{"compound": "Cu3Ga2Al", "space_group": "P4/mmm", "system": "on the lattice of Ni3Ga2Al", "method": "r²SCAN-L", "density of electronic states g(E) within roughly 0.2 eV on either side of the Fermi level [states/eV per atom]": 0.314}
{"compound": "Ti2ZrNi", "space_group": "P4/mmm", "system": "on the lattice of Ti2NbNi", "method": "vdW-DF-cx", "density of electronic states g(E) within roughly 0.2 eV on either side of the Fermi level [states/eV per atom]": 1.010, "average vF [10⁵ m/s]": 2.883}
{"compound": "Fe3SnAl2", "space_group": "P4/mmm", "method": "PBEsol+SOC", "density of electronic states g(E) within roughly 0.2 eV on either side of the Fermi level [states/eV per atom]": 0.917, "maximum atom-resolved spin moment [μ_B]": 0.738, "maximum magnitude of the site-projected orbital moment [μ_B]": 0.050}
{"compound": "Ti4MoIr3", "space_group": "P4/mmm", "method": "BEEF-vdW", "density of electronic states g(E) within roughly 0.2 eV on either side of the Fermi level [states/eV per atom]": 0.911}
{"compound": "CrIrTe", "space_group": "Cmcm", "method": "HSE12", "density of electronic states g(E) within roughly 0.2 eV on either side of the Fermi level [states/eV per atom]": 0.180}
{"compound": "PdNiSi2", "space_group": "Pmc21", "method": "r²SCAN+SOC", "density of electronic states g(E) within roughly 0.2 eV on either side of the Fermi level [states/eV per atom]": 0.237}
{"compound": "MoSbBi", "space_group": "I4/mmm", "system": "+0.5% biaxial strain in the (001) plane", "method": "DFT (LDA)", "density of electronic states g(E) within roughly 0.2 eV on either side of the Fermi level [states/eV per atom]": 0.571}
{"compound": "ZnPt2In", "space_group": "Pmm2", "system": "+1% biaxial strain in the (010) plane", "method": "rMS-RPBEl", "density of electronic states g(E) within roughly 0.2 eV on either side of the Fermi level [states/eV per atom]": 0.269, "average vF [10⁵ m/s]": 10.36, "strain-induced change in total energy [meV atom⁻¹]": 2.429, "half-trace of the in-plane stress tensor (compression negative) [GPa]": 2.300}